First-principles data

r2SCAN meta-GGA predicts that intermetallic Dy4CrGa12 (space group No. 229) has an absorption cross section per unit volume of a small sphere in water from 400 to 700 nm of 12 μm²/μm³ and an absorption cross section per unit volume of a small sphere in water from 700 to 1350 nm of 3.8 μm²/μm³.

r2SCAN meta-GGA gives intermetallic La6MgCo2 (space group No. 12) an absorption cross section per unit volume of a small sphere in water from 400 to 700 nm of 16 μm²/μm³ and an absorption cross section per unit volume of a small sphere in water from 700 to 1350 nm of 4.5 μm²/μm³.

r2SCAN meta-GGA gives intermetallic V2Pt (space group No. 69) an absorption cross section per unit volume of a small sphere in water from 400 to 700 nm of 8.5 μm²/μm³ and an absorption cross section per unit volume of a small sphere in water from 700 to 1350 nm of 3.6 μm²/μm³.

r2SCAN+rVV10 gives Sn6Se5S (space group No. 12) an absorption cross section per unit volume of a small sphere in water from 400 to 700 nm of 8.3 μm²/μm³ and an absorption cross section per unit volume of a small sphere in water from 700 to 1350 nm of 2.2 μm²/μm³.

r2SCAN meta-GGA predicts that intermetallic TiVMo2 (space group No. 216) has an absorption cross section per unit volume of a small sphere in water from 400 to 700 nm of 10 μm²/μm³ and an absorption cross section per unit volume of a small sphere in water from 700 to 1350 nm of 4.4 μm²/μm³.

r2SCAN meta-GGA gives titanium nickel boride (Ti2NiB2) (space group No. 65) an absorption cross section per unit volume of a small sphere in water from 400 to 700 nm of 12 μm²/μm³ and an absorption cross section per unit volume of a small sphere in water from 700 to 1350 nm of 6.9 μm²/μm³.

r2SCAN meta-GGA gives intermetallic TiTaNi6 (space group No. 187) an absorption cross section per unit volume of a small sphere in water from 400 to 700 nm of 7.6 μm²/μm³ and an absorption cross section per unit volume of a small sphere in water from 700 to 1350 nm of 2.3 μm²/μm³.

r2SCAN meta-GGA gives barium palladium germanide (BaPd5Ge3) (space group No. 63) an absorption cross section per unit volume of a small sphere in water from 400 to 700 nm of 21 μm²/μm³ and an absorption cross section per unit volume of a small sphere in water from 700 to 1350 nm of 5.4 μm²/μm³.

r2SCAN meta-GGA predicts that Y6GeSi2Se3 (space group No. 12) has an absorption cross section per unit volume of a small sphere in water from 400 to 700 nm of 16 μm²/μm³ and an absorption cross section per unit volume of a small sphere in water from 700 to 1350 nm of 6.5 μm²/μm³.

r2SCAN meta-GGA predicts that intermetallic Ag7Au3Al (space group No. 156) has an absorption cross section per unit volume of a small sphere in water from 400 to 700 nm of 35 μm²/μm³ and an absorption cross section per unit volume of a small sphere in water from 700 to 1350 nm of 1.8 μm²/μm³.

r2SCAN meta-GGA predicts that intermetallic La2Mg3Cu9 (space group No. 21) has an absorption cross section per unit volume of a small sphere in water from 400 to 700 nm of 19 μm²/μm³ and an absorption cross section per unit volume of a small sphere in water from 700 to 1350 nm of 4.3 μm²/μm³.

r2SCAN meta-GGA gives intermetallic Au10Al2Bi (space group No. 69) an absorption cross section per unit volume of a small sphere in water from 400 to 700 nm of 19 μm²/μm³ and an absorption cross section per unit volume of a small sphere in water from 700 to 1350 nm of 2.9 μm²/μm³.

r2SCAN meta-GGA gives intermetallic Pd9AlSn2 (space group No. 123) an absorption cross section per unit volume of a small sphere in water from 400 to 700 nm of 13 μm²/μm³ and an absorption cross section per unit volume of a small sphere in water from 700 to 1350 nm of 3.0 μm²/μm³.

r2SCAN meta-GGA predicts that Mg8Rh2Pt (space group C2/m) has an absorption cross section per unit volume of a small sphere in water from 400 to 700 nm of 20 μm²/μm³ and an absorption cross section per unit volume of a small sphere in water from 700 to 1350 nm of 5.1 μm²/μm³.

r2SCAN meta-GGA predicts that intermetallic Mg3Ag4In (space group No. 166) has an absorption cross section per unit volume of a small sphere in water from 400 to 700 nm of 11 μm²/μm³ and an absorption cross section per unit volume of a small sphere in water from 700 to 1350 nm of 5.1 μm²/μm³.

r2SCAN meta-GGA gives intermetallic ScHfNiPt (space group No. 216) an absorption cross section per unit volume of a small sphere in water from 400 to 700 nm of 22 μm²/μm³ and an absorption cross section per unit volume of a small sphere in water from 700 to 1350 nm of 9.0 μm²/μm³.

r2SCAN+rVV10 predicts that Hf2TaSe6 (space group C2/m) has an absorption cross section per unit volume of a small sphere in water from 400 to 700 nm of 18 μm²/μm³ and an absorption cross section per unit volume of a small sphere in water from 700 to 1350 nm of 3.1 μm²/μm³.

r2SCAN meta-GGA gives MgPd3 (space group I4/mmm) an absorption cross section per unit volume of a small sphere in water from 400 to 700 nm of 16 μm²/μm³ and an absorption cross section per unit volume of a small sphere in water from 700 to 1350 nm of 5.6 μm²/μm³.

r2SCAN meta-GGA gives intermetallic CrPd2Pt (space group No. 123) an absorption cross section per unit volume of a small sphere in water from 400 to 700 nm of 18 μm²/μm³ and an absorption cross section per unit volume of a small sphere in water from 700 to 1350 nm of 3.1 μm²/μm³.

r2SCAN meta-GGA gives Sc3Mg2Zr2 (space group Cmmm) an absorption cross section per unit volume of a small sphere in water from 400 to 700 nm of 16 μm²/μm³ and an absorption cross section per unit volume of a small sphere in water from 700 to 1350 nm of 5.0 μm²/μm³.

r2SCAN meta-GGA predicts that intermetallic LaIr2Zn9 (space group No. 141) has an absorption cross section per unit volume of a small sphere in water from 400 to 700 nm of 17 μm²/μm³ and an absorption cross section per unit volume of a small sphere in water from 700 to 1350 nm of 4.4 μm²/μm³.

r2SCAN meta-GGA predicts that Ca2Ir4GeP3 (space group No. 115) has an absorption cross section per unit volume of a small sphere in water from 400 to 700 nm of 20 μm²/μm³ and an absorption cross section per unit volume of a small sphere in water from 700 to 1350 nm of 5.6 μm²/μm³.

r2SCAN meta-GGA predicts that intermetallic HfPt5Al (space group No. 123) has an absorption cross section per unit volume of a small sphere in water from 400 to 700 nm of 7.4 μm²/μm³ and an absorption cross section per unit volume of a small sphere in water from 700 to 1350 nm of 3.2 μm²/μm³.

r2SCAN meta-GGA gives Zn (space group No. 12) an absorption cross section per unit volume of a small sphere in water from 400 to 700 nm of 4.4 μm²/μm³ and an absorption cross section per unit volume of a small sphere in water from 700 to 1350 nm of 3.3 μm²/μm³.